First-principles data

Within GGA-PBE, rhombohedral Bi2FeO6Ru in #146 ((0001) in-plane biaxial strain of +1.6%, no out-of-plane cell relaxation) is found to have a net spin moment of 0.38 Bohr magnetons per atom.
TiVO4 in Cmmm (+1.5% uniaxial strain along [001]) was studied in GGA-PBE, where its net spin moment equals 0.17 Bohr magnetons per atom.
orthorhombic Co3Fe2Ni2Pt in #47 was studied in GGA-PBEsol, where its net spin moment equals 1.49 Bohr magnetons per atom.
Within PW91, a nanosheet of Cr3Se4 (uniaxial strain of +2% parallel to the shortest primitive vector, no Poisson relaxation) is found to have a net spin moment of 1.43 Bohr magnetons per atom.